HSE predicts that the (100) surface of Sr2Ag2In (C2/c) (20.5 Å film) has a DOS near E_F (about ±0.2 eV) of 0.466 states/eV per atom.